DFT results

## P-6m2 WC(11-20) on P-3m1 TiTe2(0001)
r2SCAN+rVV10 results
work of separation: 1.21 J/m²
shortest distance across: 2.79 Å
contact potential: -0.28 eV

## TaB2(10-11) (P6/mmm) covered by V2B3(010) (Cmcm)
r2SCAN+rVV10 results
work of separation: 4.31 J/m²
shortest distance across: 2.20 Å
contact potential: -0.32 eV

## c-BN(001) covered by NiSb
DFT-r2SCAN results
interface energy: 4.84 J/m²

## GaN(000-1) covered by VRh
r2SCAN with HSE06 band edges results
remark: this method failed its lab check
electron barrier: 0.30 eV
hole barrier: 2.85 eV

## ErAs on Cd2SeTe(001)
DFT-r2SCAN results
interface energy: -0.29 J/m²

## Zn0.875Cd0.125Se0.0625Te0.9375/In0.125Al0.875As0.125Sb0.875 heterojunction, (110) orientation, at the in-plane lattice constant of CdSe
HSE06+SOC results
hole barrier from the first layer into the second: -0.451 eV
calculated first layer's gap: 1.771 eV
calculated second layer's gap: 1.414 eV

## Mo3Ga on Ge(001)
DFT-r2SCAN results
interface energy: 1.27 J/m²

## Ba3As14(010) (P21/c) covered by AlF3(11-20) (R-3c)
r2SCAN+rVV10 results
work of separation: 0.54 J/m²
shortest distance across: 2.51 Å
interface dipole: 1.67 eV

## ScB12 on AlGaN2(0001)
DFT-r2SCAN results
interface energy: 0.26 J/m²

## K2Se(110) (Fm-3m)/BP(110) (F-43m)
r2SCAN+rVV10 with HSE06 band edges results
valence offset (film less substrate): -1.28 eV
conduction offset (film less substrate): -0.27 eV

## amorphous Al0.5Mg0.5O0.91N0.23 on 4H-SiC
r2SCAN with hybrid band edges results
remark: a learned potential made the glass
hole barrier: 1.719 eV

## substitutional P on the Si site at the ScSi(010)/Si(001) interface, 1.69×10¹⁴ per cm²
DFT-HSE06 results
remark: a lone dopant may differ; an idealized interface; the same calculation in r2SCAN failed its lab check
partition energy (inside ScSi less inside Si): -1.25 eV

## Cmmm Ta5B6(010) on Pnma Sr2Si(100)
r2SCAN+rVV10 results
shortest distance across: 2.82 Å

## VS4(11-1) (C2/c) covered by LuPd(110) (Pm-3m)
r2SCAN+rVV10 results
remark: this method failed a lab check: work of separation
work of separation: 2.96 J/m²

## c-BN(110) covered by CrB
r2SCAN with HSE06 band edges results
remark: this method failed its lab check
electron barrier: 3.01 eV
hole barrier: 2.77 eV

## MgF2(100) (P42/mnm)/MoTe2(0001) (P63/mmc)
r2SCAN+rVV10 with HSE06 band edges results
valence offset (film less substrate): -5.94 eV
conduction offset (film less substrate): 2.48 eV